the reaction IrCp(CO)2* → IrCp(CO)* + CO* on Ir(111) precovered with 5.0 O per nm², 1.61 nm² cell | r²SCAN+rVV10//rev-vdW-DF2 (remark: the same calculation in rev-vdW-DF2 missed its lab check on clean surfaces' barriers) | transition-state energy relative to the gas-phase reactant: -2.92 eV
GaSb [F-43m], in compression along [100], other stresses relaxed | DFT (r2SCAN) | relative volume change at 0.8% compressive strain: -0.3 % | relative volume change at 2% compressive strain: -0.8 % | relative volume change at 4% compressive strain: -1.5 % | relative volume change at 6% compressive strain: -2.1 % | relative volume change at 8% compressive strain: -2.8 % | relative volume change at 10% compressive strain: -3.4 %
HfI3 adsorbed on Hf/N-terminated HfN(100) | rev-vdW-DF2 (remark: this method missed its lab check) | adsorbate binding energy (negative = attractive): -4.60 eV | formation energy, ΔE_form, using solid Hf, HI gas and H₂ gas as references: -6.67 eV
a shorted capacitor of polar (Pca21) ZrO2 (001) between Zr-ended ZrN(111) electrodes, 8 cation planes thick, rock-salt ZrN strained to fit the film, abrupt single-domain model, polarization counted from cubic fluorite | spin-polarized r²SCAN+rVV10 on geometries relaxed without spin (remark: the same calculation in r2SCAN+rVV10 missed its lab check; the electrode is strained by up to 6.2%; a band edge is near the Fermi level in r2SCAN+rVV10, so carriers may spill into the film; electrons in the film probably pin an interface's barrier; includes any change in the interface's bonding) | electron barrier with polarization pointing away from the electrode minus that with it pointing toward the electrode: 0.59 eV
Ni(dmap)2 adsorbed on Ni/Si-terminated NiSi(111) precovered with 13.0 Si per nm², 1.54 nm² cell, dmap: 1-dimethylamino-2-propoxide | rev-vdW-DF2 (remark: the search may have missed a lower arrangement of the layer) | d(O_ads–Si_surf), shortest: 1.79 Å | adsorbate C–C bond length: 1.52 Å | maximum Ni-O bond length within the adsorbate: 1.93 Å | maximum C-O bond length within the adsorbate: 1.46 Å | maximum Ni-N bond length within the adsorbate: 1.97 Å | maximum C-N bond length within the adsorbate: 1.50 Å
Ge(111):H with a single H on every topmost Ge atom, Mo atom (in ClMoO2; bonded to 2 O and Cl, and to Ge of the surface) of the adsorbed product of the step Ge-H* + MoO2Cl2 → Ge-MoO2Cl* + HCl, at a coverage of 0.80/nm² | r²SCAN on r²SCAN+rVV10 geometries (remark: the product may have lower forms) | Q_Bader of Mo (ground state): 2.07 e
gas-phase reaction AlCl₂F + HCl → AlCl₃ + HF | transition-state theory with Eckart tunneling on ωB97M-V//ωB97X-D3(BJ) (remark: this method missed its lab check on rates; overstated, as the saddle lies below the reactants) | log10 per-collision reaction probability (HPL, 100 °C): -4.0 | log10 per-collision reaction probability (HPL, 200 °C): -3.4 | log10 per-collision reaction probability (HPL, 300 °C): -3.1 | log10 per-collision reaction probability (HPL, 400 °C): -3.1
bare Al(111), F atom (bonded to 2 Al of the surface; one of 2 alike) of reacted ClF3 (split into Cl (on Al) and 3 × F (on Al)), coverage 0.91 per nm² | r²SCAN+rVV10 (remark: other products may be lower) | minimum adsorbate–substrate bond length d(F–Al): 1.82 Å | length of the longest bond from fluorine to surface aluminum: 1.88 Å | Δz above the uppermost heavy atom of the adsorbate-free surface: 2.0 Å
a-Ga₂O₃, O atom (bonded to 2 Ga; 3.69 Å from the defect) at an O vacancy (charge 0; the missing O was bonded to 3 Ga; nearest metals Ga at 2.1 Å, Ga at 2.1 Å, Ga at 2.3 Å, Ga at 3.0 Å and Ga at 3.2 Å) | HSE06 on r²SCAN geometries (remark: such values missed their lab check; a learned potential made the glass) | ¹⁷O quadrupolar coupling constant C_Q: 5.80 MHz
MoP (molybdenum phosphide) [P-6m2, #187], zinc diffusion by exchange with a vacancy, occupying the P lattice site, associated with a missing P atom | optB86b-vdW on r²SCAN geometries (remark: not checked against measurements) | binding energy of the solute–vacancy pair (positive values mean binding): -0.01 eV
aqueous cleavage of the Si-Br bond of Si(SiH3)3-Br (a cluster model of silicon after a halogen's etch) by water (helped by F⁻), 3 added explicit waters, c(etchant) = 1 mol/L, along the associative path | ωB97M-V/SMD//B3LYP-D4 (remark: this method missed its lab check; rough, as its top isn't a saddle) | largest free energy barrier at 25 °C measured from the reactants or any preceding minimum: 22.9 kJ/mol | log10 k (Eyring, per bond, k in s⁻¹, 25 °C, 1 M etchant): 8.8 | log_10 of the per-bond second-order Eyring rate constant (M⁻¹ s⁻¹) at 25 °C in the dilute limit: 8.8
reaction Ru(EtCp)2* → Ru(cyclo[C(CHCH3)CHCHCHCH])(EtCp)* + H* on Al-terminated RuAl(100) precovered with 2.5 CH3 per nm², supercell area of 1.61 nm² | harmonic transition-state theory on optB88-vdW//rev-vdW-DF2 (remark: the same calculation in rev-vdW-DF2 missed its lab check on clean surfaces' barriers; any barrier to entering the layer is left out; may be too fast, as any rise to the separated fragments isn't counted) | log10 of the reactive sticking coefficient at 300 °C, neglecting site blocking by the layer: -5.5